First-principles data

corundum-type Ti₂O₃ in No. 167, (0001)-oriented surface, 4.6 Å film by DFT-PBEsol → average nearest-neighbor distance 1.866 Å, slab thickness d between the centres of the outermost atoms 2.736 Å, shortest interatomic distance d_min 1.830 Å
ordered Ba₀.₅Sr₀.₅Ag₂O₂ in No. 119 by MACE-MPA-0 (machine-learned potential) → V/N 19 Å3/atom
Be₂B, film with its surfaces parallel to the (111) planes, about 11 Å thick, with Ti for the outermost Be by DFT-PBE → magnetization M 0.1 μB per atom
ordered Sn₀.₂Si₀.₃Ge₀.₅ in No. 8, neutral Sn vacancy defect (site 1 of 2), 30-atom cell, from the pure elements by DFT-PBEsol → ΔEf 1.0 eV